Computed values

formula & system & method & remark & result \\
\hline
clean Pt(111) & one impact of a neutral 14.3 eV Xe atom, incidence angle 45° from the surface normal, impact parameters 1.72 and 1.99 Å to two top-layer Pt atoms, slab at 0 K, depth measured from the topmost host atom, positive inward & r2SCAN molecular dynamics & one trajectory, not a mean & gain in potential energy (at 1.3 fs) -0.06 eV; gain in potential energy (at 16.5 fs) -0.10 eV; gain in potential energy (at 30.6 fs) -0.11 eV; gain in potential energy (at 44.8 fs) -0.01 eV; gain in potential energy (at 59 fs) 0.52 eV; gain in potential energy (at 73.9 fs) 2.92 eV \\
clean W(100) & one impact of a neutral 25 eV He atom, incident along the normal, on a line that passes 0.35 Å from W 1.5 Å below the top and 1.87 Å from W 3.1 Å below the top, slab at 0 K, depths below the host's highest atom, negative above it & r2SCAN molecular dynamics & one trajectory, not a mean & gain in potential energy (at 76.4 fs) 1.81 eV \\
Si(100)-(2×1), with one Cl on each dimer atom & one impact of a neutral 5 eV Cl atom, incident along the normal, aimed at a point 0.1 Å from the highest Si atom, on a line that passes 0.75 Å from Cl 1.9 Å above the top and 0.10 Å from Si at the top, slab at 0 K, depths below the host's highest atom, negative above it & r2SCAN molecular dynamics & one trajectory, not a mean & gain in potential energy (at 88.4 fs) 1.14 eV; gain in potential energy (at 129.9 fs) 3.27 eV; gain in potential energy (at 171.9 fs) 3.23 eV; gain in potential energy (at 213.7 fs) 1.46 eV; gain in potential energy (at 285.3 fs) 1.57 eV; gain in potential energy (at 324.3 fs) 2.05 eV \\